Calculated properties

[r2SCAN+SOC] HfZrCS (P-6m2), N substituting for C, 1 in 8: near-Fermi-level density of states (DOS, window half-width ≈ 0.4 eV) = 0.239 states/eV per atom
[PET-MAD-S 1.6 (machine-learned potential)] tetragonal Hf₂ZrNbN₄ (No. 119), neutral nitrogen vacancy (V(N)) (next to 3 Hf, 1 Nb and 2 Zr), 32-atom host supercell, chemical potentials taken from the elemental phases: energy of formation = 2.74 eV